Relaxed structures from a DFT study of these cases:
- triisobutylaluminium adsorbed on a full inhibitor layer of aniline (bound by aniline → C6H6N* + ½ H2; 2.6 per nm²) on bare Mo(110)
- the reaction [C6H5N]H* + Al(iBu)3 → [C6H5N]Al(iBu)2* + isobutane (Al(iBu)3 = triisobutylaluminium) at a full inhibitor layer of aniline (bound by aniline → C6H6N* + ½ H2; 2.6 per nm²) on bare Mo(110)
- the reaction Al(iBu)3 → C12H26Al* + H* (by C-H scission; Al(iBu)3 = triisobutylaluminium) at a full inhibitor layer of aniline (bound by aniline → C6H6N* + ½ H2; 2.6 per nm²) on bare Mo(110)
- the reaction Al(iBu)3 → Al(iBu)2* + iBu* (Al(iBu)3 = triisobutylaluminium) at a full inhibitor layer of aniline (bound by aniline → C6H6N* + ½ H2; 2.6 per nm²) on bare Mo(110)
- triisobutylaluminium adsorbed on a full inhibitor layer of aniline (bound by aniline → C6H6N* + ½ H2; 2.6 per nm²), less one molecule per cell, on bare Mo(110)
- the reaction Al(iBu)3 → Al(iBu)2* + iBu* (Al(iBu)3 = triisobutylaluminium) at a full inhibitor layer of aniline (bound by aniline → C6H6N* + ½ H2; 2.6 per nm²), less one molecule per cell, on bare Mo(110)

They can include metastable forms and reference structures, such as a clean host or a free molecule. Learned potentials proposed many of the starting structures, and made any amorphous part.

A slab (AlC30H45Mo88N3), relaxed in r2SCAN+rVV10 with the first 44 atoms held:
167
Lattice="12.9631 0 0 -6.1003 11.8623 0 0 0 27.5" pbc="T T F"
Mo 6.482 0 6
Mo 9.15 0.539 6
Mo 11.819 1.078 6
Mo 1.525 1.618 6
Mo 4.194 2.157 6
Mo 6.863 2.696 6
Mo 9.532 3.235 6
Mo -0.762 3.774 6
Mo 1.906 4.314 6
Mo 4.575 4.853 6
Mo 7.244 5.392 6
Mo -3.05 5.931 6
Mo -0.381 6.47 6
Mo 2.288 7.01 6
Mo 4.957 7.549 6
Mo 7.625 8.088 6
Mo -2.669 8.627 6
Mo 0 9.166 6
Mo 2.669 9.706 6
Mo 5.338 10.245 6
Mo -4.957 10.784 6
Mo -2.288 11.323 6
Mo 0 0 8.223
Mo 2.669 0.539 8.223
Mo 5.338 1.078 8.223
Mo 8.007 1.618 8.223
Mo 10.676 2.157 8.223
Mo 0.381 2.696 8.223
Mo 3.05 3.235 8.223
Mo 5.719 3.774 8.223
Mo 8.388 4.314 8.223
Mo -1.906 4.853 8.223
Mo 0.763 5.392 8.223
Mo 3.431 5.931 8.223
Mo 6.1 6.47 8.223
Mo 8.769 7.01 8.223
Mo -1.525 7.549 8.223
Mo 1.144 8.088 8.223
Mo 3.813 8.627 8.223
Mo 6.482 9.166 8.223
Mo -3.813 9.706 8.223
Mo -1.144 10.245 8.223
Mo 1.525 10.784 8.223
Mo 4.194 11.323 8.223
Mo 11.829 1.054 10.446
Mo 1.541 1.559 10.403
Mo 6.873 2.696 10.426
Mo 9.543 3.225 10.432
Mo -0.778 3.789 10.431
Mo 4.583 4.87 10.417
Mo 2.278 7.01 10.44
Mo 4.947 7.543 10.376
Mo 6.481 0.045 10.462
Mo 9.173 0.541 10.52
Mo 4.196 2.17 10.455
Mo 1.92 4.314 10.462
Mo 7.233 5.416 10.46
Mo -3.058 5.962 10.453
Mo -0.359 6.474 10.5
Mo 7.608 8.078 10.473
Mo -2.688 8.593 10.505
Mo -0.018 9.178 10.458
Mo 2.63 9.735 10.468
Mo 5.328 10.257 10.472
Mo -4.949 10.758 10.474
Mo -2.268 11.319 10.461
Mo 2.695 0.586 12.542
Mo 0.51 2.684 12.495
Mo 8.487 4.289 12.526
Mo 3.916 8.583 12.54
Mo 3.044 3.307 12.559
Mo 5.648 3.786 12.619
Mo -1.856 4.816 12.566
Mo 3.422 5.954 12.617
Mo 6.169 6.468 12.62
Mo 6.531 9.118 12.609
Mo -3.859 9.684 12.647
Mo -1.121 10.272 12.561
Mo 1.537 10.772 12.623
Mo 5.35 1.089 12.667
Mo 8.011 1.704 12.731
Mo 10.788 2.133 12.733
Mo 0.716 5.484 12.744
Mo -1.604 7.596 12.669
Mo 1.136 8.1 12.726
Mo 4.15 11.35 12.748
Mo 6.84 11.8 12.776
Mo 8.803 6.883 12.908
N -0.655 4.681 14.326
N 7.296 5.875 14.356
N 2.714 10.588 14.395
C 1.038 1.365 14.473
C -0.53 3.27 14.516
C 7.05 4.447 14.493
C 0.839 2.803 14.603
C 2.713 9.164 14.587
H -2.718 9.924 14.644
C 8.149 3.485 14.659
C 4.084 7.091 14.727
H -1.916 7.729 14.736
C 4.003 8.538 14.703
C 11.555 0.951 14.763
H 2.053 1.078 14.777
C 6.546 1.598 14.795
C 11.309 2.395 14.837
C 5.458 2.563 14.788
C 5.724 3.976 14.808
C 2.91 6.288 14.849
C 1.61 6.955 14.829
C -2.938 7.24 14.832
C -0.017 0.434 14.926
C 7.899 2.082 14.921
C 1.522 8.4 14.883
H 9.088 3.887 15.021
Al 7.581 10.206 14.962
H 1.583 3.423 15.106
H 5.022 6.683 15.087
H 4.822 9.122 15.092
H -3.067 11.539 15.109
H 6.339 0.616 15.209
H 4.499 2.245 15.185
H 5 4.648 15.245
H -0.854 5.202 15.173
H 7.241 6.376 15.24
H -3.519 8.088 15.208
H 2.485 11.12 15.235
H 10.805 0.336 15.26
H 0.814 6.41 15.319
C -3.386 10.513 15.33
H 2.98 5.347 15.385
H 0.68 8.887 15.356
H 8.602 1.538 15.542
H 10.513 2.762 15.478
H -2.625 5.242 15.647
H 0.161 0.059 15.949
C -2.792 6.254 16.026
H -0.981 9.444 16.123
H -0.702 6.888 16.331
H 6.438 8.336 16.282
H -0.956 11.169 16.504
H 8.186 5.492 16.612
C 6.698 9.362 16.58
H 4.779 10.394 16.591
C -2.885 10.238 16.763
C -1.361 10.199 16.811
C -1.595 6.643 16.909
C 8.952 6.183 16.957
H 8.5 7.169 17.096
H -3.263 9.267 17.107
H 7.499 9.226 17.323
C 5.479 9.963 17.319
H 3.079 0.435 17.402
H 4.366 8.095 17.408
H -1.837 7.534 17.494
H -1.345 5.844 17.613
C -3.402 11.317 17.708
H -4.491 11.367 17.711
H 12.429 0.072 17.792
H -0.982 9.976 17.813
H 9.261 5.829 17.944
C 4.722 8.875 18.084
C 5.856 11.083 18.287
H 3.857 9.283 18.615
H -3.072 11.138 18.735
H 5.382 8.407 18.821
H 4.966 11.461 18.797
H 6.547 10.715 19.051

A slab (AlC30H45Mo88N3), relaxed in r2SCAN+rVV10 with the first 44 atoms held:
167
Lattice="12.9631 0 0 -6.1003 11.8623 0 0 0 27.5" pbc="T T F"
Mo 6.482 0 6
Mo 9.15 0.539 6
Mo 11.819 1.078 6
Mo 1.525 1.618 6
Mo 4.194 2.157 6
Mo 6.863 2.696 6
Mo 9.532 3.235 6
Mo -0.762 3.774 6
Mo 1.906 4.314 6
Mo 4.575 4.853 6
Mo 7.244 5.392 6
Mo -3.05 5.931 6
Mo -0.381 6.47 6
Mo 2.288 7.01 6
Mo 4.957 7.549 6
Mo 7.625 8.088 6
Mo -2.669 8.627 6
Mo 0 9.166 6
Mo 2.669 9.706 6
Mo 5.338 10.245 6
Mo -4.957 10.784 6
Mo -2.288 11.323 6
Mo 0 0 8.223
Mo 2.669 0.539 8.223
Mo 5.338 1.078 8.223
Mo 8.007 1.618 8.223
Mo 10.676 2.157 8.223
Mo 0.381 2.696 8.223
Mo 3.05 3.235 8.223
Mo 5.719 3.774 8.223
Mo 8.388 4.314 8.223
Mo -1.906 4.853 8.223
Mo 0.763 5.392 8.223
Mo 3.431 5.931 8.223
Mo 6.1 6.47 8.223
Mo 8.769 7.01 8.223
Mo -1.525 7.549 8.223
Mo 1.144 8.088 8.223
Mo 3.813 8.627 8.223
Mo 6.482 9.166 8.223
Mo -3.813 9.706 8.223
Mo -1.144 10.245 8.223
Mo 1.525 10.784 8.223
Mo 4.194 11.323 8.223
Mo 11.829 1.055 10.445
Mo 1.541 1.56 10.401
Mo 6.873 2.696 10.426
Mo 9.542 3.225 10.432
Mo -0.778 3.79 10.431
Mo 4.583 4.871 10.418
Mo 2.279 7.01 10.439
Mo 4.947 7.543 10.376
Mo 6.482 0.046 10.462
Mo 9.172 0.542 10.521
Mo 4.196 2.171 10.455
Mo 1.92 4.314 10.461
Mo 7.234 5.417 10.46
Mo -3.058 5.962 10.453
Mo -0.359 6.475 10.501
Mo 7.608 8.078 10.473
Mo -2.689 8.593 10.505
Mo -0.019 9.178 10.458
Mo 2.63 9.736 10.468
Mo 5.327 10.257 10.472
Mo -4.949 10.758 10.475
Mo -2.268 11.318 10.461
Mo 2.693 0.588 12.541
Mo 0.509 2.684 12.492
Mo 8.489 4.287 12.527
Mo 3.915 8.584 12.539
Mo 3.044 3.308 12.559
Mo 5.649 3.786 12.62
Mo -1.854 4.815 12.567
Mo 3.423 5.952 12.616
Mo 6.17 6.469 12.621
Mo 6.53 9.118 12.609
Mo -1.122 10.271 12.561
Mo 1.536 10.772 12.623
Mo 5.35 1.088 12.667
Mo 8.011 1.705 12.732
Mo 10.788 2.132 12.735
Mo 0.716 5.486 12.746
Mo -1.603 7.596 12.67
Mo 1.136 8.099 12.727
Mo -3.859 9.685 12.651
Mo 4.151 11.35 12.749
Mo 6.838 11.799 12.776
Mo 8.805 6.884 12.908
N -0.654 4.68 14.327
N 7.3 5.876 14.354
N 2.715 10.588 14.395
C 1.04 1.364 14.465
C -0.529 3.268 14.513
C 7.052 4.448 14.492
C 0.842 2.802 14.598
C 2.71 9.163 14.583
H -2.72 9.927 14.64
C 8.151 3.485 14.659
C 4.079 7.089 14.73
H -1.902 7.718 14.734
C 4 8.535 14.7
C 11.558 0.949 14.762
H 2.056 1.078 14.767
C 6.544 1.6 14.796
C 11.311 2.393 14.838
C 5.459 2.567 14.79
C 5.726 3.979 14.809
C 2.905 6.287 14.848
C 1.605 6.954 14.825
C -2.93 7.238 14.831
C -0.013 0.432 14.923
C 7.898 2.083 14.921
C 1.519 8.401 14.881
H 9.09 3.886 15.021
Al 7.573 10.202 14.962
H 1.584 3.42 15.106
H 5.016 6.68 15.091
H 4.818 9.118 15.093
H -3.078 11.535 15.118
H 6.336 0.619 15.21
H 4.498 2.25 15.186
H 5.002 4.652 15.244
H -0.853 5.198 15.176
H 7.245 6.377 15.239
H -3.5 8.091 15.211
H 2.486 11.118 15.235
H 10.809 0.333 15.261
H 0.809 6.412 15.317
C -3.392 10.506 15.33
H 2.973 5.346 15.385
H 0.681 8.887 15.361
H 8.601 1.538 15.543
H 10.517 2.759 15.483
H -2.625 5.238 15.648
H 0.169 0.061 15.948
C -2.79 6.251 16.026
H -0.988 9.43 16.11
H -0.698 6.877 16.34
H 6.421 8.336 16.281
H -0.96 11.153 16.498
H 8.19 5.484 16.615
C 6.686 9.361 16.579
H 4.774 10.405 16.588
C -2.889 10.223 16.761
C -1.365 10.183 16.803
C -1.595 6.637 16.914
C 8.95 6.186 16.953
H 8.49 7.17 17.076
H -3.267 9.252 17.102
H 7.486 9.222 17.322
C 5.471 9.97 17.317
H 3.084 0.418 17.409
H 4.349 8.107 17.407
H -1.836 7.529 17.497
H -1.352 5.837 17.62
C -3.401 11.3 17.711
H -4.489 11.355 17.715
H 12.424 0.079 17.788
H -0.983 9.954 17.802
H 9.257 5.848 17.947
C 4.706 8.888 18.082
C 5.856 11.087 18.285
H 3.84 9.302 18.608
H -3.071 11.115 18.737
H 5.36 8.421 18.824
H 4.972 11.464 18.805
H 6.554 10.717 19.041
